Q: What does binary-encounter-Bethe (BEB) theory on G0W0 levels//ωB97X-D3(BJ) give for gaseous Ni(acac) (name: (acetylacetonato)nickel) (remark: not checked against measurements)?
A: The total electron impact ionisation cross-section at 50 eV is 18.5 Å², the total electron impact ionisation cross-section at 70 eV is 20.2 Å², the total electron impact ionisation cross-section at 100 eV is 20.4 Å², the total electron impact ionisation cross-section at 200 eV is 17.4 Å², the total electron impact ionisation cross-section at 500 eV is 11.0 Å² and the total electron impact ionisation cross-section at 1000 eV is 6.95 Å².